DFT results

Cr(BF4)F (C2/c)
functional: r²SCAN+U
electron mass parallel to the c-axis: 2.4 m_e
b-axis electron effective mass: 14 m_e
electron effective mass m* parallel to the reciprocal axis a*: 18 m_e